When the Au$_\text{Si}$ defect in 3C-SiC (F$\bar{4}$3m) (3C polytype, charge 0, spin 3/2, about Td symmetry, nucleus: C with 3 Si at 1.85 Å and 1 Au at 2.12 Å, 2.12 Å from the atom with the most spin, mean of 4 alike) is calculated with hybrid DFT (HSE06), the smallest-magnitude principal component of the carbon-13 HFC tensor is 1.31 MHz, the intermediate-magnitude principal value of the ¹³C hyperfine tensor is 1.31 MHz, the largest-magnitude principal value of the ¹³C hyperfine tensor is 33.7 MHz and the core polarisation term of the ¹³C isotropic HFCC is -14.7 MHz.
When the Co$_\text{C}$ defect in diamond (C) (charge 0, spin 1/2, about C2v symmetry, nucleus: C with 3 C at 1.51 to 1.52 Å and 1 Co at 1.75 Å, 1.75 Å from the atom with the most spin, mean of 2 alike) is calculated with hybrid DFT (HSE06), the smallest-magnitude principal component of the carbon-13 HFC tensor is -15.3 MHz, the intermediate-magnitude principal value of the ¹³C hyperfine tensor is -17.6 MHz, the largest-magnitude principal value of the ¹³C hyperfine tensor is -22.4 MHz and the core polarisation term of the ¹³C isotropic HFCC is 4.16 MHz.